Computed values

| compound | system | theory | remark | result |
|---|---|---|---|---|
| H-terminated Ge(001)-(2×1) | reaction Si2H6(g) + H* → SiH3* + SiH4(g) (exchange with a surface group; the two bonds swap partners) at a surface Ge atom, 2.56 nm² surface cell | r²SCAN+rVV10 | - | d(Si-Ge) of the new bond, product 2.37 Å |
| clean Si(001)-2×1 | reaction SiH3CH3(g) → SiH2CH3* + H* (dissociative adsorption; SiH2CH3 goes to the Ge atom and H to the Si atom) at neighbouring atoms of two dimers in one row (bare Si and bare Ge), 2.36 nm² cell | r²SCAN+rVV10 | a state with two lone dangling bonds may have a lower, spin-polarized form | d(Si-Ge) of the new bond, product 2.37 Å; d(H-Si) of the new bond, product 1.49 Å |